{"formula": "Mg2PbP2", "sg": "P-3m1", "xc": "DD-RSH-CAM with spin-orbit coupling", "theoretical DD-RSH-CAM direct–fundamental gap difference Eg,dir − Eg [eV]": 0.00}
{"formula": "KAlH4", "sg": "I41/a", "xc": "DD-RSH-CAM", "theoretical DD-RSH-CAM direct–fundamental gap difference Eg,dir − Eg [eV]": 0.30}
{"formula": "GaSe", "sg": "P-6m2", "xc": "DD-RSH-CAM with spin-orbit coupling", "theoretical DD-RSH-CAM direct–fundamental gap difference Eg,dir − Eg [eV]": 0.06}
{"formula": "tetragonal TlInSe2", "sg": "I4/mcm", "xc": "DD-RSH-CAM with spin-orbit coupling", "theoretical DD-RSH-CAM direct–fundamental gap difference Eg,dir − Eg [eV]": 0.00}
{"formula": "Sr3SnSe4", "sg": "R3m", "xc": "DD-RSH-CAM with spin-orbit coupling", "theoretical DD-RSH-CAM direct–fundamental gap difference Eg,dir − Eg [eV]": 0.00}
{"formula": "Li2SrCaH6", "sg": "R32", "xc": "DD-RSH-CAM with spin-orbit coupling", "theoretical DD-RSH-CAM direct–fundamental gap difference Eg,dir − Eg [eV]": 0.00}
{"formula": "BaPoTeO6", "sg": "P-6c2", "xc": "DD-RSH-CAM with spin-orbit coupling", "theoretical DD-RSH-CAM direct–fundamental gap difference Eg,dir − Eg [eV]": 0.19}